Simulation summary

compound, symmetry, system, method, E_form [eV]
InGa2AlO6, #8, "neutral vacant O site (next to 2 Ga and 1 In), relative to the pure elements, supercell of 30 atoms", r2SCAN, 3.3